DFT results

- nonpolar layered hexagonal AlN in which the layers are held flat and scandium substitutes for 41.7% of the cations by filling neighboring basal layers in sequence, relaxed lattice, Al28Sc20N48 simulation cell: r²SCAN+rVV10 lattice constant a 3.505 Å, lattice constant c 4.236 Å
- Ga-doped monoclinic Hf0.5Zr0.5O2 (P21/c) with Ga on 12.5% of cation sites and charge-compensating vacancies on 3.12% of O sites, no applied stress, one SQS realization with cell contents Hf14Zr14Ga4O62: r²SCAN+rVV10 ECN(Ga) 5.0, mean interatomic distance from Ga to its bonded neighbors 1.957 Å, ECN(Hf) 6.6, mean interatomic distance from Hf to its bonded neighbors 2.119 Å, ECN(Zr) 6.4, mean interatomic distance from Zr to its bonded neighbors 2.124 Å